r²SCAN+rVV10 and r²SCAN gives wurtzite cadmium telluride (P63mc) a vibrational frequency with the highest IR intensity of 141 cm⁻¹, a band strength A of the most intense IR absorption of 149 km/mol, a sum of IR intensities of 232 km/mol and a max. polar LO freq. of 167 cm⁻¹. Experimentally, CdTe (zincblende, F-43m) has a zone-centre LO phonon of 169 cm⁻¹ (approximate).

r²SCAN and HSE06 gives MnMo2S4 (C2/m) a vibrational frequency with the highest IR intensity of 238 cm⁻¹, a band strength A of the most intense IR absorption of 279 km/mol, a sum of IR intensities of 1133 km/mol and a max. polar LO freq. of 426 cm⁻¹.

r²SCAN gives protoenstatite (magnesium metasilicate) a vibrational frequency with the highest IR intensity of 951 cm⁻¹, a band strength A of the most intense IR absorption of 433 km/mol, a sum of IR intensities of 3406 km/mol and a max. polar LO freq. of 1148 cm⁻¹.

PBEsol+U gives pyrophanite (MnTiO3) (R-3) a vibrational frequency with the highest IR intensity of 503 cm⁻¹, a band strength A of the most intense IR absorption of 1709 km/mol, a sum of IR intensities of 6104 km/mol and a max. polar LO freq. of 730 cm⁻¹.

r²SCAN gives ZrTeO5 (C2/c) a vibrational frequency with the highest IR intensity of 743 cm⁻¹, a band strength A of the most intense IR absorption of 2490 km/mol, a sum of IR intensities of 8407 km/mol and a max. polar LO freq. of 967 cm⁻¹.

r²SCAN predicts that hexagonal InGaO3 (P63/mmc) has a vibrational frequency with the highest IR intensity of 381 cm⁻¹, a band strength A of the most intense IR absorption of 1554 km/mol, a sum of IR intensities of 3221 km/mol and a max. polar LO freq. of 667 cm⁻¹.

r²SCAN+U and HSE06 gives MnP2O6 (manganese(II) metaphosphate) (C2/c) a vibrational frequency with the highest IR intensity of 994 cm⁻¹, a band strength A of the most intense IR absorption of 1286 km/mol, a sum of IR intensities of 6501 km/mol and a max. polar LO freq. of 1360 cm⁻¹.

r²SCAN+U and HSE06 gives Mn2Si(P2O7)2 (C2/c) a vibrational frequency with the highest IR intensity of 956 cm⁻¹, a band strength A of the most intense IR absorption of 2989 km/mol, a sum of IR intensities of 16453 km/mol and a max. polar LO freq. of 1318 cm⁻¹.

r²SCAN+rVV10 and r²SCAN predicts that KSeCN (potassium selenocyanate) (P21/c) has a vibrational frequency with the highest IR intensity of 2101 cm⁻¹, a band strength A of the most intense IR absorption of 358 km/mol, a sum of IR intensities of 844 km/mol and a max. polar LO freq. of 2116 cm⁻¹.

r²SCAN+rVV10 and r²SCAN predicts that AgIn5Te4Se4 (P-42m) has a vibrational frequency with the highest IR intensity of 191 cm⁻¹, a band strength A of the most intense IR absorption of 551 km/mol, a sum of IR intensities of 2209 km/mol and a max. polar LO freq. of 214 cm⁻¹.

r²SCAN+U and HSE06 gives In3MoO7 (P21) a vibrational frequency with the highest IR intensity of 668 cm⁻¹, a band strength A of the most intense IR absorption of 1111 km/mol, a sum of IR intensities of 11800 km/mol and a max. polar LO freq. of 907 cm⁻¹.

r²SCAN predicts that CdZnSeS (P3m1) has a vibrational frequency with the highest IR intensity of 218 cm⁻¹, a band strength A of the most intense IR absorption of 391 km/mol, a sum of IR intensities of 917 km/mol and a max. polar LO freq. of 305 cm⁻¹.